Computed values

We ran DD-PBE0 on an interstitial H2O (molecular or as 2 OH) in low-density amorphous InGaZnO4 (ρ = 5.53 g/cm³) (at a site beside a void where it rests at charge 0 as two hydroxyls, with O bonded to Zn at 1.96 Å, In at 2.22 Å, and O bonded to In at 2.23 Å, In at 2.23 Å, In at 2.57 Å) (remark: a learned potential made the glass; not checked against measurements, and a related check on crystals missed; one site in one model; includes a lasting rearrangement of the glass) and found that its energy as two hydroxyls less that as the whole molecule is -0.50 eV.